First-principles data

crystal & symmetry & system & method & remark & result \\
\hline
Pt8AgAu & P2/m & - & DFT-r2SCAN & - & transverse speed of sound in a polycrystal 1.648 km/s; elastic Debye temperature 222.0 K \\
ZrI$_2$ & - & neutral I-site vacancy (V$_{I}$) (site 1 of 2) in a sheet, I-rich environment, 36 atoms per supercell & DFT (LDA) & doubtful: it includes the strain energy of another functional's geometry & defect formation energy 4.10 eV \\
tetragonal LaCr$_2$P$_2$ & I4/mmm & - & rev-vdW-DF2 & - & net moment 0.29 μB per atom \\
monoclinic EuTiO$_3$Cl & C2/m & (110) face, 10.7 Å slab & DFT-r2SCAN & - & largest spin moment on one atom 6.047 μB \\
orthorhombic Ag$_2$CdSiS$_4$ & Pmn2$_1$ & Ga dopant on a Cd site (Ga$_{Cd}$), substituted fraction x = 1/4 & DFT-PBEsol & - & substitution energy 0.99 eV \\
tetragonal Sn$_2$TiO$_4$ & P4$_2$/mbc & Rh dopant on a Ti site (Rh$_{Ti}$), substituted fraction x = 1/4 & DFT (LDA) & doubtful: it includes the strain energy of another functional's geometry & substitution energy 6.92 eV \\
HfZr7N8 & P-6m2 & - & DFT-r2SCAN & - & energy of formation -1.90 eV per atom \\
rhombohedral Mg$_4$Cu$_2$Zn & R$\bar{3}$m & (0001) face, 14.1 Å slab & DFT (LDA) & - & density of states within about 0.2 eV of the Fermi level 0.389 states/eV per atom \\